Computed values

A nanosheet of NbWTe2S2 was studied in PBEsol, where its formation enthalpy equals -0.63 eV/atom.
6H-ZnS [P63mc] was studied in LDA (remark: doubtful: it includes the strain energy of another functional's geometry), where its formation enthalpy equals -0.94 eV/atom. In the lab, ZnS (phase not stated) shows a formation enthalpy of -206 kJ/mol (298 K).